PET-MAD-S 1.6 (machine-learned potential) run on tetragonal Ti2PdZn (I4/mmm, no. 139) finished: elastic stiffness constant C44 = 72.36 GPa, Poisson's ratio νH in the Hill approximation = 0.354, polycrystalline longitudinal sound velocity = 5.014 km/s, transverse acoustic velocity vT in polycrystalline form = 2.385 km/s, Debye characteristic temperature from elastic data = 322.0 K